Within r2SCAN ΔSCF on HSE06 geometries, an added F atom (bonded to 3 Hf at 2.20 to 2.31 Å; 2.1 Å into the amorphous HfO2 from the interface) at an O vacancy with added 2 F (charge 0; 1.4 Å into the amorphous HfO2 from the interface) in a stack of a-HfO₂ on a-InGa₃Zn₂O₈ (remark: atoms' shifts narrowly missed their lab check; one small model of the interface; includes a wider rearrangement of the stack) is found to have a core-level F 1s binding energy (on a scale that puts the mean O 1s line of the amorphous HfO2 at 531 eV, calibrated to one measured line of each element) of 686.51 eV.
Within HSE06 ΔSCF on r2SCAN+rVV10 geometries, an F atom (bonded to 2 Hf of the surface) of reacted NF3 (split into NO (with O from the slab, on O) and 3 × F (on Hf)) on hydroxylated (001) surface of monoclinic HfO₂ with 7.6 bridging OH groups per nm² (adsorbed at an areal density of 0.95/nm²) (remark: its lab check passed, but had no case like this; other products may be lower) is found to have a BE(F 1s) relative to E_vac of the surface prior to adsorption (single-line experimental calibration) of 689.87 eV.
An F atom (in F5W; bonded to W; F-W 1.86 Å; one of 4 alike) of the adsorbed product of the step S-H* + WF6 → S-WF5* + HF on zinc-blende ZnS(110) at 1 ML H₂S (one per top Zn), a third of it split into SH and H (adsorbed at an areal density of 0.82/nm²) was studied in PBEsol ΔSCF on r2SCAN+rVV10 geometries (remark: its lab check passed, but had no case like this; the surface is metastable, as it has a lower form; the product may have lower forms; less sure, as electrons probably drifted into a level that the hole pulls down), where its BE(F 1s) relative to E_vac of the surface prior to adsorption (single-line experimental calibration) equals 689.95 eV.
An F atom (bonded to 2 Zr of the surface) of the adsorbed product of the step WF5* → WF4* + F* (earlier: WF6 dissociates at its bond to F) on clean m-ZrO₂(1̄11) (adsorbed at an areal density of 0.75/nm²) was studied in r2SCAN ΔSCF on r2SCAN+rVV10 geometries (remark: its lab check passed, but had no case like this; the product may have lower forms), where its BE(F 1s) relative to E_vac of the surface prior to adsorption (single-line experimental calibration) equals 690.06 eV.